First-principles data

With DFT-r2SCAN, we obtain for an O atom (of a hydroxyl; neighbours Zn at 2.01 Å (which has 4 O), Zn at 2.07 Å (5 O), In at 2.48 Å (5 O); H at 0.978 Å; 0.98 Å from the defect) at interstitial H (charge -1; as a hydroxyl; nearest metals Zn at 2.4 Å, Zn at 2.5 Å, Zn at 2.8 Å, Zn at 2.8 Å and Zn at 2.8 Å) in amorphous ternary oxide containing indium and zinc in a mole ratio of 1 to 1 (remark: not checked against measurements; a learned potential made the glass; it may ionize in a larger cell; metals trap two of the electrons, and in HSE06 such forms are almost never as stable as charge +1; without the cell's charged background, about 0.2 eV higher per unit of positive charge; with the core hole its sign may differ) an initial-state O 1s binding-energy shift (relative to its element's mean in the defect-free film) of 0.62 eV and an initial-state O 1s binding-energy shift (relative to the same atom without the defect) of 0.76 eV.